Simulation summary

Within r2SCAN+rVV10, R3m MoS2(0001) on R-3 ScCl3(0001) is found to have a work of interfacial separation of 0.225 J m⁻², a closest atomic contact across the interface of 3.45 Å and an interfacial dipole energy of 0.0776 eV.

MgBr2(0001) [P-3m1] on top of Ca2SiO4(100) [Pnma] was studied in r2SCAN+rVV10, where its work of interfacial separation equals 0.258 J m⁻², its closest atomic contact across the interface equals 2.99 Å and its interfacial dipole energy equals 0.165 eV.

Within r2SCAN+rVV10, Fd-3m YRh2(100) on Fm-3m Cs2PtCl6(100), fit 2 (remark: this method failed a lab check: work of separation) is found to have a work of interfacial separation of 0.552 J m⁻².

Within r2SCAN+rVV10, Au(111) [Fm-3m] on top of MgAs4(101) [P4_12_12] (remark: this method failed a lab check: work of separation) is found to have a work of interfacial separation of 1.21 J m⁻².